Calculated properties

crystal & system & functional & remark & peak cross-section of the O K-edge absorption (1st of 2 peaks) [Mb] & peak cross-section of the O K-edge absorption (2nd of 2 peaks) [Mb] \\
\hline
a-In–Ga–Zn–O with cation ratio In:Ga:Zn = 4:2:3 & O atom (neighbours Ga at 1.84 Å (which has 4 O), Ga at 1.84 Å (4 O), Zn at 1.99 Å (4 O)), quenched sample no. 3, free of defects, convolved with a 1 eV broadening function, energies calibrated on the observed peak of ZnO & LAK with a full core hole on r2SCAN geometries & not checked against measurements; a learned potential made the glass & 1.28 & 0.38 \\
low-density a-InGaZnO$_4$ (ρ = 5.24 g/cm³) & O atom (neighbours Zn at 1.94 Å (which has 4 O), Ga at 1.95 Å (5 O), Zn at 2.04 Å (4 O), In at 2.17 Å (5 O)), quenched sample no. 2, free of defects, convolved with a 1 eV broadening function, energies calibrated on the observed peak of ZnO & r2SCAN with half a core hole & not checked against measurements; a learned potential made the glass & 0.95 & 1.28 \\